DFT results

LDA gives GaAlPSb (R3m) a formation energy of -0.2 eV per atom.
PBE predicts that ScNaF4 (R-3m) has a formation energy of -3.5 eV per atom.
PBE gives ZrSi7C8 (P3m1) a formation energy of -0.2 eV per atom.
PBEsol predicts that Al4Sb3As (P-43m) (remark: doubtful: it includes the strain energy of another functional's geometry) has a formation energy of -0.2 eV per atom.
r²SCAN predicts that Sc4In3N7 (C2/m) has a formation energy of -1.2 eV per atom.
MACE-MPA-0 (machine-learned potential) gives ordered Ta0.5Nb0.5N (Cm) a formation energy of -0.8 eV per atom.
LDA predicts that IrWO5 (Amm2) (remark: doubtful: it includes the strain energy of another functional's geometry) has a formation energy of -1.7 eV per atom.
Experimentally, Sb2O4 (phase not stated) has a formation enthalpy of -895 kJ/mol (298 K). rVV10 gives diantimony tetroxide (SbO2) (P42/mnm) (remark: doubtful: it includes the strain energy of another functional's geometry) a formation energy of -1.4 eV per atom.
PBE+D3(BJ) gives WMoS4 (P-6m2) a formation energy of -1.0 eV per atom.
PET-OMat-S (machine-learned potential) predicts that Cu3Au3Sn2 (Amm2) has a formation energy of 0.0 eV per atom.
PBEsol predicts that LiCu4PAs2 (P4/mmm) has a formation energy of 0.0 eV per atom.
PET-OMat-S (machine-learned potential) predicts that MgCo6Ge3Si3 (P-6m2) has a formation energy of -0.3 eV per atom.